[rev-vdW-DF2] reaction Hf(N(CH3)2)4(NH3)* → Hf(N(CH3)2)3(NH3)* + N(CH3)2* on Hf/N-terminated HfN(100) (remark: this method missed its lab check): energy barrier for the surface reaction from the adsorbed initial state = 0.71 eV
[r2SCAN+rVV10//rev-vdW-DF2] CH2CHNH2 adsorbed on Co/Si-terminated CoSi2(110) (remark: the same calculation in rev-vdW-DF2 missed its lab check): adsorption energy, with more negative values meaning stronger binding = -1.80 eV, formation energy E_f with respect to gaseous CH₄, NH₃ and H₂ = 1.33 eV
[ωB97M-V/SMD//B3LYP-D4] Si-Si cleavage reaction between F⁻(aq) and the SiH(SiH₃)₂-SiH₃ cluster model of silicon, 2 extra explicit H2O, [etchant] = 1 M, associative pathway (remark: this method missed its lab check): gas-phase electronic energy term in the Gibbs free energy barrier ΔG‡ at 25 °C = -48.1 kJ/mol, continuum solvation component of the Gibbs free energy barrier at 25 °C = 92.2 kJ/mol, zero-point vibrational energy (ZPVE) contribution to the Gibbs energy of activation at 25 °C = 1.3 kJ/mol, thermal contribution to the activation enthalpy (excluding zero-point energy) at 25 °C = 1.5 kJ/mol, -TΔS term in the Gibbs free energy barrier at 25 °C = 47.4 kJ/mol
[ωB97X-D3(BJ)] gaseous BCpMe2⁻, doublet, anion of: (cyclopentadienyl)dimethylborane: minimum Hirshfeld spin population of an individual coordinated methyl group = 0.02, highest Hirshfeld spin density on any one methyl ligand = 0.03
[LAK on r2SCAN geometries] amorphous InGaZnO₄ with a low mass density of 4.75 g cm⁻³, O vacancy holding one H (charge 0; as H on metal; the missing O was bonded to 2 In and 1 Zn; nearest metals In at 2.1 Å, Zn at 2.2 Å, In at 2.4 Å, Ga at 3.1 Å and Ga at 3.8 Å) (remark: not checked against measurements; a learned potential made the glass; it may ionize in a larger cell; this form is never the stable one in HSE06): standard deviation of the complete electron paramagnetic resonance line shape from hyperfine coupling to indium, gallium and hydrogen nuclei = 712.2 mT, rms EPR linewidth ΔB_rms (whole pattern, In, Ga and H hyperfine structure, top-contributing nucleus left out) = 36.5 mT, spin-density participation ratio normalised to a cell of about 170 atoms = 0.025
[DD-PBE0 on HSE06 geometries] β-Ga₂O₃, In_Ga–Zn_Ga pair, charge 0, spin 1/2, on the Ga site with 4 O at a mean 1.84 Å and the Ga site with 6 O at a mean 2.00 Å, about Cs symmetry, nucleus: Ga with 6 O at 1.88 to 2.10 Å, 4.35 Å from the atom with the most spin, mean of 2 alike (remark: the isotropic part lacks core polarization): ⁶⁹Ga isotropic hyperfine coupling = -3.47 MHz, ⁶⁹Ga anisotropic hyperfine parameter b (A∥ = a + 2b) = 0.28 MHz
[ωB97M-V/SMD//B3LYP-D4] oxidation of the Ge-Ge bond of cluster-model SiGe, GeH(GeH₃)(SiH₃)-GeH₃, by peracetic acid (PAA) in water, 3 additional explicit water molecules, 1 M etchant, single-step oxidation (remark: this method missed its lab check; the change with temperature is unreliable; B3LYP-D4 and ωB97M-V disagree, so the saddle may be misplaced; probably too high, as this functional overestimates saddles with a long O-O bond; ωB97M-V's barriers for Ge and SiGe are far above those from measured etch rates): log10 of the per-bond transition state theory rate in s⁻¹ at 80 °C in 1 M etchant = -10.7
[DFT-r2SCAN] uncovered (1̄11) face of ZrO₂ in the monoclinic phase, recoil ejection of O from the surface, velocity given to the outermost O atom at 25° from the outward normal, random unshadowed azimuth, O-Zr bonds to the surface: 2, 1.33 nm² cell, T = 0 K (remark: not checked against measurements): energy to remove a neutral O atom to infinity without relaxation = 9.42 eV